Simulation summary

ferroelectric orthorhombic hafnium dioxide, point defect Lu_Hf, net spin 2 μB at charge +1 and 1 μB at charge 0 by HISS (remark: the same atoms are lower as another defect; the carrier changes its orbital on the way; such barriers missed their lab check, and real ones can be far lower) => Marcus barrier for valence-band hole capture by the 0 charge state 0.03 eV